r²SCAN predicts that an ordered alloy with Ga on 1 of 2 Al sites in AlN (space group P63mc) (wurtzite structure, neutral AlGaN2 cell of symmetry P3m1, Ga fills whole (0001) planes, in shear on (10-10) along [-12-10], other stresses relaxed) has a volumetric strain at a shear strain of 1.4% of 0.0 %, a volumetric strain at a shear strain of 3.5% of 0.0 %, a volumetric strain at a shear strain of 7% of -0.1 %, a volumetric strain at a shear strain of 10.5% of -0.3 %, a volumetric strain at a shear strain of 14% of -0.6 % and a volumetric strain at a shear strain of 17.5% of -1.0 %.
r²SCAN predicts that an O atom (bonded to 1 In, 2 Ga and 1 Zn; 3.59 Å from the defect) at an O vacancy (charge 0; the missing O was bonded to 1 In, 1 Ga and 1 Zn; nearest metals Zn at 1.7 Å, In at 2.0 Å, Ga at 2.6 Å, Zn at 3.2 Å and Ga at 3.6 Å) in amorphous In-Ga-Zn-O (In:Ga:Zn = 1:3:2) (remark: not checked against measurements; a learned potential made the glass; with the core hole its sign may differ) has an initial-state chemical shift of the O 1s binding energy from its mean in the defect-free film of 0.15 eV and an initial-state O 1s core-level binding energy shift relative to the same atom in the defect-free structure of 0.10 eV.
PBEsol gives Ca/Hf co-substituted wurtzite AlN with cation-site fractions of 8.33% Ca and 8.33% Hf ((0001) film, -3% biaxial strain, one Al40Ca4Hf4N48 SQS) (remark: the same calculation in r2SCAN+rVV10 missed its lab check) an ε∞,⊥ of 5.00 and an ε∞,∥ of 5.29.
RPBE//rev-vdW-DF2 predicts that CN* on Ir(111) at a CN precoverage of 6.8 nm⁻² (1.03 nm² of surface per periodic cell) (remark: the same calculation in rev-vdW-DF2 missed its lab check on clean surfaces; the layer rearranges into a higher form than its reference, and a lower one may exist) has a ΔEf (vs. CH4(g), NH3(g), H2(g)) of 3.93 eV and an E_ads − E_ads(clean surface), positive if weaker of 1.00 eV.
r2SCAN on r2SCAN+rVV10 geometries gives a C atom (in C8H23N4Ti; bonded to 3 H and N; one of 6 alike) of reacted Ti(NMe2)4 (split into C8H23N4Ti (on W) and H (on W)) on clean W(110) surface (0.88 nm⁻² coverage) (remark: other products may be lower) a Bader atomic charge q(C) in the electronic ground state of 0.38 e and a spread of initial-state C 1s binding-energy shifts over like sites (maximum minus minimum) of 0.22 eV.
LAK on r2SCAN geometries predicts that an O atom (bonded to 4 In; 3.08 Å from the defect) at interstitial H (charge -1; as a hydroxyl; nearest metals In at 2.5 Å, In at 2.6 Å, In at 2.6 Å, In at 2.7 Å and Zn at 3.4 Å) in amorphous In-Ga-Zn oxide (In:Ga:Zn = 5:1:3) (remark: such values missed their lab check; a learned potential made the glass; it may ionize in a larger cell; metals trap two of the electrons, and in HSE06 such forms are almost never as stable as charge +1; includes a lasting rearrangement of the glass) has a C_Q(¹⁷O) of 2.60 MHz.
transition-state theory with Eckart tunneling on ωB97M-V//ωB97X-D3(BJ) gives the ligand redistribution AlH(CH3)2(g) + SiH2I2(g) → Al(CH3)2I(g) + SiH3I(g) (remark: not checked against measurements; overstated, as the saddle lies below the reactants) a log10 of the per-collision reaction probability at 100 °C in the high-pressure limit of -6.0, a log10 of the per-collision reaction probability at 200 °C in the high-pressure limit of -5.9, a log10 of the per-collision reaction probability at 300 °C in the high-pressure limit of -5.8 and a log10 of the per-collision reaction probability at 400 °C in the high-pressure limit of -5.8.
B2GP-PLYP-D3(BJ)//ωB97X-D3(BJ) predicts that gaseous MgCl(OtBu) (name: (tert-butoxo)chloromagnesium) (remark: not checked against measurements) has a vertical ionisation energy (VIE) of 9.66 eV, an adiabatic ionization energy (AIE) of 9.05 eV, a vertical electron affinity of 0.20 eV, an EA_ad of 0.74 eV and a vertical photodetachment energy of the anion of 1.63 eV.
r2SCAN-D4//ωB97X-D3(BJ) gives the Ge(OH)2⁺ + F + 2e⁻ channel in electron ionization of gaseous GeF(OH)2 (remark: not checked against measurements) a reaction threshold energy from thermochemistry at 0 K of 12.81 eV.
HSE06 gives a Ga dangling bond (backed by three N) with added Cl near the interface of Al2O3 on Al0.25Ga0.75N(0001) (in the Al0.25Ga0.75N, 0.8 Å away from interface 1 with Al2O3, gallium face (0001)) (remark: one site in one model) an integrated spin density in charge state +1 of 1 μB, a shortest bond distance from the Cl atom, to a neighbouring Ga, charge state +1 of 2.324 Å, an IAO charge on the chlorine atom (q = +1) of 0.06 e and a largest Hirshfeld atomic magnetic moment, on Cl, in charge state +1 of 0.43 μB.
PBE0-D3(BJ) predicts that the gas-phase reaction SbH2(SH) → SbH + H2S has a size of the imaginary frequency along the reaction coordinate at the transition state of 334 cm-1, a d(Sb-H) of the breaking bond in the transition state of 2.139 Å, a d(Sb-S) of the breaking bond in the transition state of 2.671 Å and a d(S-H) of the forming bond in the transition state of 1.445 Å.
ωB97X-D3(BJ) gives gaseous GeHI3⁺ (doublet, rearranged, cation of: triiodogermane) a Ge–H distance of 1.519 Å and a shortest d(Ge–I) of 2.410 Å.